Computed values

compound & symmetry & theory & result & measured \\
\hline
zinc molybdate & F-43m & DFT-r2SCAN & formation energy -1.94 eV per atom & ZnMoO4 (P-1): formation enthalpy -1139.7 kJ/mol \\
BiBO & C2 & r2SCAN+rVV10 & density 5.18 g/cm³; energy above competing phases 31 meV/atom; cohesive energy 6.15 eV/atom & density 4.896 g/cm³ \\
SrPd2Cd & R-3m & DFT-r2SCAN & density 8.12 g/cm³; energy above competing phases -15 meV/atom; cohesive energy 3.37 eV/atom; states at Fermi level 0.34 per eV per atom & - \\
LiVF3 & R-3 & r2SCAN+rVV10 & energy above competing phases 26 meV/atom & - \\
Fe3Rh5 & Im-3m & DFT-r2SCAN & magnetic moment 1.90 μB per atom & - \\
indium monoselenide & C2/m & vdW-DF3-opt2 & volume 33.4 Å³ per atom & - \\
Cr4NiSb5 & C2 & DFT-r2SCAN & formation energy -0.09 eV per atom & - \\
Sr2MnGaO5 & Ima2 & DFT-r2SCAN & density 5.27 g/cm³; energy above competing phases -7 meV/atom; cohesive energy 5.27 eV/atom & - \\